CAM-B3LYP predicts that NaIn2Br3 in Immm (Imm2 order) (remark: doubtful: it includes the strain energy of another functional's geometry) has an energy relative to the ordered Immm structure of 0.081 meV atom⁻¹.